Computed values

ML h-BN contacted by NbS$_2$ | r2SCAN+rVV10 with HSE06 band edges | n-type SBH: 4.993 eV | p-type SBH: 0.627 eV
C49 ZrSi$_2$(021) contact to cubic MgAl$_2$O$_4$(110) | r2SCAN+rVV10 with HSE06 band edges (remark: this method failed a lab check: a barrier's change between two metals on one substrate) | n-type SBH: 3.25 eV | p-type SBH: 4.02 eV